Simulation summary

trigonal SnSi5C4Ge2 (P3m1), P on the Ge site (P_Ge) (3-fold site), x_P = 25% by r2SCAN -> electronic DOS in a window of about ±0.4 eV centered on the Fermi energy 0.221 states/eV per atom